Computed values

beta-silicon nitride, C-Si pair (C_N–Si_N), charge +1, spin 1/2, on the N site with 3 Si at a mean 1.73 Å and the N site with 3 Si at a mean 1.73 Å, about C1 symmetry, nucleus: N with 3 Si at 1.70 to 1.76 Å, 2.81 Å from the atom with the most spin / DD-PBE0 on HSE06 geometries (remark: this charge is never the stable one) / ¹⁴N isotropic hyperfine coupling constant 13.2 MHz / dipolar hyperfine coupling T of ¹⁴N (A∥ = A_iso + 2T) 5.76 MHz / ¹⁴N NQCC -1.72 MHz / N↑ − N↓ in the atom's Voronoi cell 0.102 electrons
wurtzite AlN in P63mc, Ga on Al's site next to a vacancy of N, charge -2, spin 1/2, about Cs symmetry, nucleus: N with 4 Al at 1.88 to 2.01 Å, 2.01 Å from the atom with the most spin, mean of 2 alike / PBEsol on HSE06 geometries / ¹⁴N isotropic hyperfine coupling constant 17.3 MHz / dipolar hyperfine coupling T of ¹⁴N (A∥ = A_iso + 2T) 1.30 MHz / ¹⁴N NQCC 0.50 MHz / N↑ − N↓ in the atom's Voronoi cell 0.034 electrons